compound; symmetry; system; method; remark; result
H-covered 4H-SiC(000-1) with bilayer steps, apart from the reacting sites; -; "reaction N2(g) → N2* (addition to dangling bonds; one N atom bonds to each site) at an atom of a step's edge and the lower terrace's nearest (bare Si and bare C), surface cell area 2.62 nm²"; r2SCAN+rVV10; "not checked against measurements; one of the step's bonds has already formed"; E_ads before reaction (negative = bound) -0.30 eV
bare TiN(100); -; "C atom (in C6H18HfN3; bonded to 3 H and N; one of 6 alike) of the adsorbed product of the step Hf(NMe2)4 → Hf(NMe2)3* + NMe2*, coverage 0.86 per nm²"; RPBE ΔSCF on r2SCAN+rVV10 geometries; "not checked against measurements; the program warned about the relaxation's electronic state; the product may have lower forms; the hole is probably overscreened in this small cell"; C 1s core-level shift relative to C bonded to 3 H and N in gas-phase Hf(NMe2)4 (adsorbate-free surface's work function added) -1.70 eV
diffusion of the Si vacancy along the coincidence interface of Si-terminated NiSi2(111) with Si-terminated 3C-SiC(111); -; near-coincidence 9:13 cell, rotated through 13.9°, SiC layer under 2.9% and 2.9% in-plane strain; DFT (r2SCAN); "this method missed its lab check; an idealized interface"; "ΔEm ([-101]) 1.37 eV; ΔEm ([1-21]) 1.37 eV; minimum migration barrier over directions, relative to the bulk value -0.01 eV; migration barrier in the easiest direction minus the bulk's, plus the segregation energy 0.30 eV"
Mg_B in free-standing monolayer h-BN; -; -; hybrid DFT (HSE06); such values missed their lab check; "ε(1-/0) − Ev 1.92 eV; Fermi-level position of the 0/-1 charge-state transition, with the vacuum level as zero -4.65 eV"
gas-phase dissociative ionization e⁻ + ZrCl(OMe) → Zr(OMe)⁺ + Cl + 2 e⁻; -; -; B2GP-PLYP-D3(BJ)//ωB97X-D3(BJ); "not checked against measurements; a ground state's spin is unsure"; minimum energy thermochemically required for the reaction at 0 K 11.08 eV
dissociation of adsorbed MoOCl into adsorbed MoCl and O on Mo(111); -; -; r2SCAN+rVV10//rev-vdW-DF2; the same calculation in rev-vdW-DF2 missed its lab check; energy barrier for the surface reaction from the adsorbed initial state 0.86 eV
one Ag atom on free-standing single-layer 1H-MoS₂ with 2 S vacancies at nearest separation across the two faces, at +6% (tensile) biaxial strain; -; at the transition state for crossing the sheet; r2SCAN+rVV10; the spin state depends on the k-mesh; "site-projected moment of Ag (Hirshfeld scheme) 0.08 μB; N↑ − N↓ 1 μB"
CH₃N* → CH₃* + N* on Al/Sc-terminated Al₃Sc(111); -; -; RPBE//rev-vdW-DF2; not checked against measurements; surface reaction energy ΔE, each adsorbate in its own cell 0.28 eV
diamond cubic Si; -; Cr interstitial paired with substitutional B, charge +1, spin 2, about Cs symmetry, nucleus: Si with 1 B at 2.19 Å, 3 Si at 2.38 to 2.45 Å and 1 Cr at 2.61 Å, 2.61 Å from the atom with the most spin; PBEsol on HSE06 geometries; the isotropic part lacks core polarization; "isotropic part of the ²⁹Si hyperfine tensor 2.16 MHz; anisotropic ²⁹Si hyperfine constant b (A∥ = a + 2b) -1.93 MHz"
In-Ga-Zn oxide (amorphous, 2:3:1 metal atomic ratio); -; "O atom (bonded to 2 In and 1 Ga; 3.20 Å from the defect) at interstitial H (charge -1; as H on metal; nearest metals Ga at 1.8 Å, In at 2.0 Å, Ga at 2.8 Å, Ga at 3.0 Å and Ga at 3.2 Å)"; DFT (r2SCAN); "such values missed their lab check; a learned potential made the glass; usually not the lowest form at this charge"; "electric quadrupole coupling constant C_Q of the O-17 nucleus 5.16 MHz; EFG tensor asymmetry 0.70"
Cu; Fm-3m, no. 225; free-standing (110) nanofilm (thickness 0.76 nm), slab of 6 atomic layers, ordered H adlayer (5.5 atoms/nm²) on the top surface, 300 K, transport along [001]; PBEsol on rescaled r2SCAN geometries; not checked against measurements; "ballistic conductance per unit width for a Fermi level shift of -0.2 eV 7.16 G₀/nm; ballistic conductance per unit width for a Fermi level shift of -0.1 eV 7.19 G₀/nm; ballistic conductance per unit width for a Fermi level shift of +0.1 eV 7.32 G₀/nm; ballistic conductance per unit width for a Fermi level shift of +0.2 eV 7.42 G₀/nm"
the gas-phase dissociative ionization e⁻ + IrCp(py) → IrCp + pyridine⁺ + 2 e⁻; -; py: pyridine; B2GP-PLYP-D3(BJ)//ωB97X-D3(BJ); not checked against measurements; minimum energy thermochemically required for the reaction at 0 K 13.03 eV
amorphous InGaZnO4 (cooled at 270 K/ps); -; "In atom (bonded to 6 O; 3.89 Å from the defect) at interstitial H (charge -1; as H on metal; nearest metals Zn at 1.7 Å, In at 1.8 Å, Ga at 2.5 Å, Zn at 3.3 Å and Zn at 3.3 Å)"; DFT (r2SCAN); "such values missed their lab check, which had only other elements; a learned potential made the glass; usually not the lowest form at this charge"; "¹¹⁵In nuclear quadrupole coupling constant (C_Q) 210 MHz; EFG tensor asymmetry 0.37"
initially clean rutile SnO₂(110) with 3.1 O atoms per nm² each replaced by 2 Cl atoms; -; reaction O(surface) + 2 HCl(g) → 2 Cl(surface) + H2O(g), surface unit cell of 1.29 nm²; (RPA+rSE)@PBEsol//r2SCAN+rVV10; "not checked against measurements; sensitive to the slab's thickness"; mean differential reaction energy over the range from zero to this coverage -1.70 eV
V_O with added F near the a-Al₂O₃/a-SiO₂ interface; -; within non-crystalline Al₂O₃, 1.2 Å from interface no. 1; DFT (r2SCAN); "one site in one model; a nearby site is lower; a lower state of another sort isn't counted; includes a wider rearrangement of the stack; a lower structure may be missing; not checked against measurements"; "Eb(F) at EF = EV of a-Al₂O₃ (vs. free F atom, Eb > 0 means bound) 4.32 eV; energy released on binding a free F atom, with the Fermi level at mid-gap of amorphous Al₂O₃ 6.51 eV"
Si–Cl cleavage reaction of SiCl₂(OH)-Cl with HF₂⁻ in water; -; extra explicit waters: 3, etchant: 1 M, mechanism: associative; r2SCAN-D4/SMD//B3LYP-D4; this method missed its lab check; "Gibbs free energy barrier at 25 °C (largest rise from the reactants or any preceding minimum) 27.6 kJ/mol; lg(k/s⁻¹) per bond from Eyring theory at 25 °C and c(etchant) = 1 mol/L 8.0"